{"compound": "amorphous ternary oxide containing gallium and zinc in a mole ratio of 2 to 1", "system": "O atom (of a hydroxyl; neighbours Ga at 1.90 Å (which has 4 O), Zn at 1.98 Å (4 O), Zn at 2.46 Å (3 O); H at 0.987 Å; 0.99 Å from the defect) at interstitial H (charge -1; as a hydroxyl; nearest metals Ga at 2.4 Å, Zn at 2.5 Å, Zn at 2.6 Å, Zn at 2.6 Å and Ga at 2.7 Å)", "method": "HSE06 on r²SCAN geometries", "remark": "such values missed their lab check; a learned potential made the glass; metals trap two of the electrons; includes a lasting rearrangement of the glass", "electric quadrupole coupling constant C_Q of the O-17 nucleus [MHz]": -5.48, "EFG asymmetry parameter η": 0.71}